Calculated properties

r2SCAN shifted to the HSE06 gap gives K3Nd(PO4)2 (P21/m) (remark: 4f levels left out) a direct-transition absorption onset at α = 1 × 10⁴ cm⁻¹ of 6.99 eV, a calculated excess of the optical onset over the energy gap of 0.28 eV, a direct-transition absorption onset at α = 10 × 10⁴ cm⁻¹ of 7.37 eV, an absorption coefficient at 589 nm from direct transitions of 0.00 per μm and a limiting efficiency of a 0.5-micrometre-thick solar cell based on the direct absorption spectrum of 0.0 %.
r2SCAN+U shifted to the HSE06 gap predicts that RaLa2Fe2O7 (#139) has a direct-transition absorption onset at α = 1 × 10⁴ cm⁻¹ of 3.88 eV, a calculated excess of the optical onset over the energy gap of 0.16 eV, a direct-transition absorption onset at α = 10 × 10⁴ cm⁻¹ of 3.99 eV, an absorption coefficient at 589 nm from direct transitions of 0.00 per μm and a limiting efficiency of a 0.5-micrometre-thick solar cell based on the direct absorption spectrum of 0.1 %.
r2SCAN shifted to the HSE06 gap predicts that BiCmV2O8 (#119) has a direct-transition absorption onset at α = 1 × 10⁴ cm⁻¹ of 4.65 eV, a calculated excess of the optical onset over the energy gap of 0.49 eV, a direct-transition absorption onset at α = 10 × 10⁴ cm⁻¹ of 4.73 eV, an absorption coefficient at 589 nm from direct transitions of 0.00 per μm and a limiting efficiency of a 0.5-micrometre-thick solar cell based on the direct absorption spectrum of 0.0 %.
r2SCAN+rVV10 shifted to the HSE06 gap predicts that Cs2CaBr3Cl (#71) has a direct-transition absorption onset at α = 1 × 10⁴ cm⁻¹ of 5.91 eV, a calculated excess of the optical onset over the energy gap of 0.10 eV, a direct-transition absorption onset at α = 10 × 10⁴ cm⁻¹ of 6.48 eV, an absorption coefficient at 589 nm from direct transitions of 0.00 per μm and a limiting efficiency of a 0.5-micrometre-thick solar cell based on the direct absorption spectrum of 0.0 %.
r2SCAN+rVV10 shifted to the HSE06 gap gives TlCa2BiCl8 (#10) a direct-transition absorption onset at α = 1 × 10⁴ cm⁻¹ of 4.48 eV, a calculated excess of the optical onset over the energy gap of 0.97 eV, a direct-transition absorption onset at α = 10 × 10⁴ cm⁻¹ of 4.85 eV, an absorption coefficient at 589 nm from direct transitions of 0.00 per μm and a limiting efficiency of a 0.5-micrometre-thick solar cell based on the direct absorption spectrum of 0.3 %.
r2SCAN shifted to the HSE06 gap predicts that Al2GeO4(OH)2 (#15) has a direct-transition absorption onset at α = 1 × 10⁴ cm⁻¹ of 6.44 eV, a calculated excess of the optical onset over the energy gap of 0.14 eV, a direct-transition absorption onset at α = 10 × 10⁴ cm⁻¹ of 7.04 eV, an absorption coefficient at 589 nm from direct transitions of 0.00 per μm and a limiting efficiency of a 0.5-micrometre-thick solar cell based on the direct absorption spectrum of 0.0 %.
r2SCAN+rVV10 shifted to the HSE06 gap gives RbYCdCl6 (P-31c) a direct-transition absorption onset at α = 1 × 10⁴ cm⁻¹ of 5.79 eV, a calculated excess of the optical onset over the energy gap of 0.07 eV, a direct-transition absorption onset at α = 10 × 10⁴ cm⁻¹ of 6.19 eV, an absorption coefficient at 589 nm from direct transitions of 0.00 per μm and a limiting efficiency of a 0.5-micrometre-thick solar cell based on the direct absorption spectrum of 0.0 %.
r2SCAN+rVV10 shifted to the HSE06 gap gives C14H10N2O (#4) a direct-transition absorption onset at α = 1 × 10⁴ cm⁻¹ of 2.97 eV, a calculated excess of the optical onset over the energy gap of 0.02 eV, a direct-transition absorption onset at α = 10 × 10⁴ cm⁻¹ of 2.98 eV, an absorption coefficient at 589 nm from direct transitions of 0.00 per μm and a limiting efficiency of a 0.5-micrometre-thick solar cell based on the direct absorption spectrum of 4.9 %.
r2SCAN shifted to the HSE06 gap gives K2B12F12·2H2O (P21/c) a direct-transition absorption onset at α = 1 × 10⁴ cm⁻¹ of 7.97 eV, a calculated excess of the optical onset over the energy gap of 3.97 eV, a direct-transition absorption onset at α = 10 × 10⁴ cm⁻¹ of 8.23 eV, an absorption coefficient at 589 nm from direct transitions of 0.00 per μm and a limiting efficiency of a 0.5-micrometre-thick solar cell based on the direct absorption spectrum of 0.0 %.
r2SCAN shifted to the HSE06 gap gives Sr2La2O5 (#64) a direct-transition absorption onset at α = 1 × 10⁴ cm⁻¹ of 5.07 eV, a calculated excess of the optical onset over the energy gap of 0.12 eV, a direct-transition absorption onset at α = 10 × 10⁴ cm⁻¹ of 5.86 eV, an absorption coefficient at 589 nm from direct transitions of 0.00 per μm and a limiting efficiency of a 0.5-micrometre-thick solar cell based on the direct absorption spectrum of 0.0 %.
r2SCAN+U shifted to the HSE06 gap gives Cs2V4O9 (#84) a direct-transition absorption onset at α = 1 × 10⁴ cm⁻¹ of 3.80 eV, a calculated excess of the optical onset over the energy gap of 0.00 eV, a direct-transition absorption onset at α = 10 × 10⁴ cm⁻¹ of 4.31 eV, an absorption coefficient at 589 nm from direct transitions of 0.00 per μm and a limiting efficiency of a 0.5-micrometre-thick solar cell based on the direct absorption spectrum of 0.2 %.
r2SCAN shifted to the HSE06 gap predicts that CsSrNbO4 (P21/m) has a direct-transition absorption onset at α = 1 × 10⁴ cm⁻¹ of 6.04 eV, a calculated excess of the optical onset over the energy gap of 0.37 eV, a direct-transition absorption onset at α = 10 × 10⁴ cm⁻¹ of 6.58 eV, an absorption coefficient at 589 nm from direct transitions of 0.00 per μm and a limiting efficiency of a 0.5-micrometre-thick solar cell based on the direct absorption spectrum of 0.0 %.
r2SCAN+rVV10 shifted to the HSE06 gap predicts that Cs2HgBr4 (#62) has a direct-transition absorption onset at α = 1 × 10⁴ cm⁻¹ of 3.55 eV, a calculated excess of the optical onset over the energy gap of 0.03 eV, a direct-transition absorption onset at α = 10 × 10⁴ cm⁻¹ of 3.93 eV, an absorption coefficient at 589 nm from direct transitions of 0.00 per μm and a limiting efficiency of a 0.5-micrometre-thick solar cell based on the direct absorption spectrum of 1.1 %.
r2SCAN shifted to the HSE06 gap predicts that brüggenite (Ca(IO3)2·H2O) has a direct-transition absorption onset at α = 1 × 10⁴ cm⁻¹ of 5.18 eV, a calculated excess of the optical onset over the energy gap of 0.07 eV, a direct-transition absorption onset at α = 10 × 10⁴ cm⁻¹ of 5.61 eV, an absorption coefficient at 589 nm from direct transitions of 0.00 per μm and a limiting efficiency of a 0.5-micrometre-thick solar cell based on the direct absorption spectrum of 0.0 %.
r2SCAN shifted to the HSE06 gap gives AcRh(BO3)2 (R-3) a direct-transition absorption onset at α = 1 × 10⁴ cm⁻¹ of 4.03 eV, a calculated excess of the optical onset over the energy gap of 0.24 eV, a direct-transition absorption onset at α = 10 × 10⁴ cm⁻¹ of 4.25 eV, an absorption coefficient at 589 nm from direct transitions of 0.00 per μm and a limiting efficiency of a 0.5-micrometre-thick solar cell based on the direct absorption spectrum of 0.0 %.
r2SCAN+rVV10 shifted to the HSE06 gap predicts that RbYZnSe3 (#63) has a direct-transition absorption onset at α = 1 × 10⁴ cm⁻¹ of 3.22 eV, a calculated excess of the optical onset over the energy gap of 0.17 eV, a direct-transition absorption onset at α = 10 × 10⁴ cm⁻¹ of 3.71 eV, an absorption coefficient at 589 nm from direct transitions of 0.00 per μm and a limiting efficiency of a 0.5-micrometre-thick solar cell based on the direct absorption spectrum of 2.6 %.